Computed values

When tetragonal BaSrTi₂N₄ [I4̄] is calculated with r2SCAN+D3(BJ)-ATM, the εs is 18.5. We ran r2SCAN on orthorhombic Cs₂SnP₂ [Ibam] and found that its CBM effective mass is 0.93 m₀. When triclinic copper(II) orthovanadate (Cu₃V₂O₈) [P1̄] is calculated with PBEsol+SOC, the total magnetic moment per atom is 0.22 μ_B/atom. When CoRh3O8 [R-3m] is calculated with rVV10 (remark: doubtful), the elastic stiffness constant C44 is 6.27 GPa, the maximum zone-centre phonon frequency ω_max of the modelled cell is 523.1 cm^-1 and the Voigt-Reuss-Hill Poisson ratio ν_VRH is 0.319.